First-principles data

bare AlN(10-10) surface, recoil ejection of Al from the surface, PKA: Al, 3 Al-N bonds to the surface, depth 0.21 Å below the highest atom, recoil energy 22.91 eV at polar angle 50° from the outward normal, random unblocked azimuth, 0.93 nm² cell, 0 K, single MD trajectory; r²SCAN molecular dynamics; normal kinetic energy of the Al atom at 6.52 fs: 8.71 eV; normal kinetic energy of the Al atom at 12.84 fs: 7.88 eV; normal kinetic energy of the Al atom at 19.57 fs: 6.85 eV; normal kinetic energy of the Al atom at 27.65 fs: 5.29 eV; normal kinetic energy of the Al atom at 36.16 fs: 4.05 eV; normal kinetic energy of the Al atom at 46.05 fs: 2.77 eV